First-principles data

r2SCAN run on ordered MgS0.5Se0.5 (No. 115), biaxial ε_∥ = +3.6%, (001) plane finished: calculated lowest direct band-gap energy E_dir = 3.351 eV
LDA run on Be12Zr (I4/mmm) finished: electronic density of states near the Fermi level (within about 0.4 eV) = 0.190 states/eV per atom
PET-OMat-S (machine-learned potential) run on Co2GaAl (P4/mmm) finished: lowest optical phonon frequency at Γ (imaginary shown as negative) = 183.6 1/cm
LAK run on OsNi2Si (No. 225) finished: electronic density of states near the Fermi level (within about 0.2 eV) = 0.827 states/eV per atom, mean Fermi velocity ⟨v_F⟩ = 2.419 10⁵ m/s